DFT results

formula; symmetry; system; functional; remark; result
Ru(0001)-p(2×2)-O (θ = 1/4, hcp sites); -; "C atom (bonded to H, C and N, and to Ru of the surface; one of 2 alike) of intact adsorbed 1,3-dimethylimidazol-2-ylidene, surface coverage 0.99 nm⁻²"; RPBE ΔSCF on r2SCAN+rVV10 geometries; "its lab check passed, but had no case like this; a bond of the surface opens"; binding energy of the C 1s photoemission line (zero at the Fermi level, calibrated using one measured line) 285.46 eV
Al; Fm-3m; cleavage through a sheet of Re on Al sites in the (111) plane, 3.63 Re per nm² or 1 per 4 primitive cells of the plane, neutral cell, cut between atomic planes 2.30 Å apart; PBEsol on rescaled r2SCAN geometries; the same calculation in r2SCAN missed its lab check; "E_seg per Re atom (bulk → relaxed cleavage surface, negative values weaken cohesion) 0.71 eV; relative change in relaxed work of separation with respect to the pure crystal 20.8 %"
amorphous multicomponent oxide with In, Ga and Zn cations in a mole ratio of 2:1:2; -; "H atom (neighbours Zn at 1.63 Å (which has 3 O), Ga at 1.78 Å (5 O); nearest O at 2.55 and 2.57 Å) at interstitial H (charge -1; as H on metal; nearest metals Zn at 1.6 Å, Ga at 1.8 Å, In at 3.0 Å, Zn at 3.5 Å and In at 3.5 Å)"; r²SCAN; "such values missed their lab check, which had only other elements; a learned potential made the glass; usually not the lowest form at this charge; includes a lasting rearrangement of the glass"; "C_Q(²H) 0.073 MHz; quadrupole asymmetry parameter η 0.22"
diamond cubic Si; Fd-3m; interstitial Mn, net spin 5 μB at charge +2 and 4 μB at charge +1; HSE; -; "ΔQ (+2/+1) 0.93 amu^½ Å; maximum ionic displacement between the +2 and +1 charge states 0.07 Å"
cyclo[CH2CH2CHCHCH]* on Mo(110); -; -; rev-vdW-DF2; -; "net charge of the adsorbed species by Bader analysis -0.88 e; work function shift on adsorption at 1 adsorbate per 1.12 nm² -0.59 eV; harmonic ν_max of the adsorbate 2936 cm⁻¹"
an antiparallel bilayer of PtSe2 on HfSe2 in AbC CbA stacking; -; sites lettered from the bottom, anions in capitals, strained to a common lattice; HSE06-D3(BJ) on r2SCAN+rVV10 geometries; "not checked against measurements; sensitive to the layer spacing, which this method didn't relax"; stacking energy ΔE_stack relative to the AbC AcB registry 147.58 meV per unit cell
short-circuited NiAl/KNbO3/NiAl (001) heterostructure with Ni-terminated NiAl and with KNbO3 in the tetragonal P4mm phase; -; KO-terminated film of 17 cation planes, NiAl electrodes (CsCl structure) coherently strained to the film, sharp interfaces, monodomain; r2SCAN+rVV10; "not checked against measurements; a band edge is near the Fermi level in r2SCAN+rVV10, so carriers may spill into the film"; "OOP polarization at E = 0 for the atomic configuration at the center of the film 25.6 μC/cm2; dielectric displacement at the film centre 24.4 μC/cm2"
β-Si3N4(0001) surface with 6.0 NH2 and 6.0 NH groups per nm²; -; "N atom (in C6H19HfN4; bonded to 2 H and N; accepting an H bond from N) of the adsorbed product of the step N-Hf(NEtMe)3* + N2H4 → N-Hf(NEtMe)2(NHNH2)* + HNEtMe (earlier: Hf(NEtMe)4 binds at N-H and loses NEtMe as HNEtMe), surface coverage 0.67 nm⁻²"; r2SCAN+rVV10; the product may have lower forms; "N-H bond distance 1.02 Å; interatomic distance between bonded N atoms 1.43 Å; H···acceptor distance of the hydrogen bond accepted from N 1.94 Å; height above the topmost non-hydrogen atom of the adsorbate-free surface 1.7 Å"
Mo(HCl)(NH2)Cl3/β-Mo2N(001) (mixed Mo/N termination); -; -; rev-vdW-DF2; -; "net charge of the adsorbed species by Bader analysis -1.09 e; work function shift on adsorption at 1 adsorbate per 1.08 nm² -0.45 eV; harmonic ν_max of the adsorbate 3388 cm⁻¹"
the gas-phase dissociative ionization e⁻ + BH2(NHMe) → BH(NHMe)⁺ + H + 2 e⁻; -; -; ωB97M-V//ωB97X-D3(BJ); not checked against measurements; thermodynamic threshold (T = 0 K) 11.06 eV
S substituting for Ni at the metastable form of the coincidence interface of NiAl(110) with N-terminated wurtzite AlN(000-1); -; most stable site, one solute atom per 0.93 nm², matched at 8:11 surface cells, rotated by 12.4°, AlN strained by 3.7% and -2.7%; r²SCAN; "an idealized interface, with no sites tried inside the AlN; the clean interface may be only metastable; a lower, rearranged form isn't counted"; "nearest Ni neighbor distance of the S solute 2.20 Å; nearest Al neighbor distance of the S solute 2.38 Å; nearest N neighbor distance of the S solute 2.84 Å; net Bader charge of the S solute -1.12 e; Voronoi cell volume of the S solute 15.3 Å^3"
(Mg, Si)-codoped w-AlN with Mg on 16.7% and Si on 16.7% of cation sites; -; fully relaxed Al32Mg8Si8N48 supercell, one special quasi-random structure; GGA-PBEsol; the same calculation in r2SCAN+rVV10 missed its lab check; k_t² 7.4 %